{"compound": "intermetallic Mo2WAl", "space_group": "P4/mmm", "method": "r²SCAN", "lattice parameter a [Å]": 3.270, "unit cell dimension c [Å]": 5.791, "volumetric mass density [g/cm³]": 10.80, "mean nearest-neighbour distance [Å]": 2.721, "mean separation ⟨d⟩ between molybdenum and its 14 closest neighbors [Å]": 2.907}
{"compound": "Pt1 S1 Se1", "system": "Br on the Se site (BrSe) in a sheet, substituted fraction x = 1/12", "method": "PBEsol+SOC", "remark": "doubtful: it includes the strain energy of another functional's geometry", "energy of substitution [eV]": 0.91}